DFT results

amorphous InGaZnO₄ with a low mass density of 5.24 g cm⁻³, O atom (bonded to 2 Ga and 1 Zn; 3.45 Å from the defect) at interstitial H (charge +1; as a hydroxyl; nearest metals Zn at 2.4 Å, Zn at 2.5 Å, In at 2.7 Å, Ga at 3.5 Å and In at 3.6 Å) / LAK on r2SCAN geometries (remark: such values missed their lab check; a learned potential made the glass) / ¹⁷O QCC (C_Q): -5.32 MHz